Calculated properties

TiAu3 in P4/mmm
functional: PET-OMat-S (machine-learned potential)
lowest q = 0 optical phonon frequency ν<sub>opt</sub> (minus sign if imaginary): 60.31 cm-1

NaIn<sub>2</sub>I<sub>3</sub> in Immm, no. 71, (010) biaxial strain, ε = -4.5%
functional: SCAN+rVV10
volume: 35.5 Å^3/atom

KAgNaIrH<sub>6</sub> in F-43m, no. 216
functional: PET-MAD-S 1.6 (machine-learned potential)
volume: 11.3 Å^3/atom

MgSnP<sub>2</sub>O<sub>8</sub> in C2/m, no. 12, (100) biaxial strain, ε = -1%
functional: r2SCAN+D3(BJ)
one-third of the trace of the high-frequency dielectric tensor: 2.892
isotropically averaged refractive index n(λ → ∞): 1.701

Ca3SbIBr2 in P4/mmm
functional: DFT (r2SCAN)
lowest q = 0 optical phonon frequency ν<sub>opt</sub> (minus sign if imaginary): 22.67 cm-1
one-third of the trace of the high-frequency dielectric tensor: 4.804
isotropically averaged refractive index n(λ → ∞): 2.192

NbWSSe<sub>3</sub> in P3m1, no. 156
functional: rVV10
bulk modulus B: 51 GPa

ZnGa<sub>4</sub>P<sub>4</sub>S in R3m, no. 160, (11-20) biaxial strain, ε = +1.5%
functional: DFT (r2SCAN)
E<sub>strain</sub>: 5.188 meV per atom
half-trace of the in-plane stress tensor (compression negative): 2.698 GPa

Pb2GeSn in Pmm2
functional: DFT (PBEsol)
density of states within about 0.2 eV of the Fermi energy: 0.249 states/eV per atom
VRH shear modulus G: 13.76 GPa
Hill-averaged Young's modulus: 36.82 GPa
Poisson's ratio (Hill): 0.338
polycrystalline longitudinal elastic wave velocity v<sub>l</sub>: 2.789 km/s
transverse elastic wave velocity in the polycrystal: 1.379 km/s